{"compound": "MgPbSe2", "space_group": "P4/mmm", "method": "PBE", "remark": "doubtful: it includes the strain energy of another functional's geometry", "mixing energy relative to PbSe and MgSe in the Fm-3m structure [meV atom⁻¹]": 128.7}